DFT results

Q: What does RPBE give for CaAg (Cmcm) (remark: not checked against measurements)?
A: The electron-phonon coupling constant λ is 0.221, the a-axis transport EPC constant is 0.214, the b-axis transport EPC constant is 0.206, the transport electron-phonon coupling strength λ_tr for current along c is 0.195 and the logarithmic average phonon frequency ω_log is 9.30 meV.

Task: estimate the DFT-LDA result for polar orthorhombic (Pca21) HfO2 with La on 6.25% of the cation sites and compensating vacancies on 1.56% of the O sites ((001) film at -2% biaxial strain, one quasi-random Hf30La2O63 cell) (remark: not checked against measurements).
Answer: one third of the trace of the static dielectric tensor at fixed strain 21.1, out-of-plane static dielectric constant at fixed strain 22.7, orientationally averaged ε_∞ 5.16, static dielectric constant for E ∥ a (long axis), clamped cell 18.6, clamped static relative permittivity along b 22.0 and static dielectric constant parallel to the polarization axis c at constant strain 22.7

Task: estimate the r2SCAN+rVV10 result for the etch step *W + *OH + HF(g) → *W-F + H2O(g) (HF turning OH into H2O; once the site has reacted with 1 HF) on W(110), with half a layer of O in threefold hollows (2×1) (surface unit cell of 1.13 nm²).
Answer: zero-point energy correction to the activation barrier, relative to the adsorbed state -0.03 eV, ZPE correction to the transition-state energy (vs. separated reactants) 0.06 eV, zero-point correction to the adsorption energy before reaction 0.08 eV and zero-point energy correction to the reaction energy, from separated reactants to separated products -0.01 eV

Q: What does r2SCAN-D4//ωB97X-D3(BJ) give for the gas-phase electron-impact dissociative ionization e + IrF2(NH2) → IrF(NH2)⁺ + F + 2e (remark: not checked against measurements)?
A: The thermodynamic threshold (T = 0 K) is 12.98 eV.

Task: estimate the HSE result for a peroxide defect formed by hole self-trapping (charge state +2) in amorphous In-Ga-Zn-O (In:Ga:Zn = 1:4:1) (averaged over sites at the valence band maximum, Fermi level at the CBM, relative to the defect-free film) (remark: a learned potential made the glass; not checked against measurements, and a related check on crystals missed).
Answer: E^f (q = +2) 4.10 eV

Q: What does optB88-vdW//rev-vdW-DF2 give for the reaction cyclo[CCCHCHCHCH]* → cyclo[CCCCHCHCH]* + H* on Mo(321) (remark: not checked against measurements)?
A: The ΔE_rxn (species adsorbed separately) is -0.01 eV.

Q: What does r2SCAN+rVV10 give for the reaction Si-O + H2 → Si-H + H-O of one molecule with one Si-O bond in porous low-k organosilicate glass (SiCOH) with two methyl groups per three Si atoms (simulated as Si27C18O45H54) (at one 1.64 Å bond picked for a low transition state and for a low product, with the attacked Si bonded to 3 O and 1 C, and the leaving O to 2 Si at an angle of 128° to the bond, in the product) (remark: the glass is a bond-switching model)?
A: The internuclear distance r between the attacked silicon and the leaving oxygen is 3.16 Å, the r(Si_attacked–H_mol) for the molecule's attacking atom is 1.48 Å, the distance of the transferred hydrogen from the incoming molecule's attacking hydrogen is 3.00 Å and the interatomic distance between the departing O and the migrating H is 0.97 Å.

Q: What does ωB97X-D3(BJ) give for the reactant complex of the gas-phase reaction Ru(cymene) + Si(OH)4 → RuH(OSi(OH)3)(cymene) (triplet; second reactant: a molecular model of a silanol, in a model with no Si-H; surface modeled: silica; cymene: p-cymene)?
A: The r(H–O) of the scissile bond is 0.96 Å, the Mayer bond order of the H–O bond broken in the reaction is 0.93, the Ru-H bond distance (bond that forms during the reaction) is 2.80 Å, the Mayer bond order (MBO) of the Ru–H bond created during the reaction is 0.00, the Ru-O bond distance (bond that forms during the reaction) is 2.28 Å and the Mayer bond order (MBO) of the Ru–O bond created during the reaction is 0.21.

Q: What does r²SCAN give for the point defect Cu_i in alpha-quartz SiO2 (P3221) (total magnetic moment 0 μB for q = +1 and 1 μB for q = 0) (remark: one charge is never the lowest (negative U); one vibration describes it poorly; from an extrapolated curve; such barriers missed their lab check, and real ones can be far lower)?
A: The classical electron trapping barrier from configuration-coordinate potential energy curves, defect charge +1 before capture is 0.08 eV, the activation barrier for capture of an electron at charge +1, Marcus model is 0.14 eV and the Marcus-theory energy barrier to hole capture, initial charge 0 is 1.14 eV.

Q: What does HSE06 ΔSCF on r2SCAN geometries give for an In atom (with a share of the trapped electrons; neighbours O at 2.20, 2.24, 2.24, 2.32 and 2.39 Å; nearest metal Zn at 2.87 Å; 1.86 Å from the defect) at an O vacancy (charge 0; the missing O was bonded to 2 In, 1 Ga and 1 Zn; nearest metals Zn at 1.5 Å, In at 1.9 Å, Ga at 2.5 Å, In at 2.6 Å and Zn at 3.1 Å) in amorphous In-Ga-Zn oxide (In:Ga:Zn = 2:1:2) (remark: not checked against measurements; a learned potential made the glass)?
A: The In 3d core-level binding energy shift relative to the In average in the defect-free film is -0.21 eV.

Task: estimate the r²SCAN result for w-AlN with a 180° domain wall on (31-40) (stepped IDB* (a kink each 3½ cells), propagating through movement of those kinks) (remark: not checked against measurements).
Answer: domain wall formation energy (DWE) 272.1 mJ/m², Peierls energy barrier for one-step translation of the whole domain wall 147.5 mJ/m² and ΔP across the domain wall 269.3 μC/cm²

Task: estimate the PBE0-D3(BJ) result for gaseous SiH3(NsBu2).
Answer: shortest Si–H bond distance between the central atom and a ligand 1.486 Å, d_max(Si-H), center to ligand 1.496 Å, Si-N bond distance, center to ligand 1.716 Å, IAO partial charge of the central Si atom 0.76 e and Bader partial charge on the Si centre 2.83 e